Computed values

Compound; Symmetry; System; Method; Remark; Result
Ag2Cu4Ni; R3m; (11-20)-oriented surface, 6.6-Å-thick slab; r²SCAN+rVV10; -; net moment 0.09 μB/atom
RhAs; Pnma; (100) surface, 5.6 Å film; WC; doubtful: it includes the strain energy of another functional's geometry; surface energy 1.85 J/m2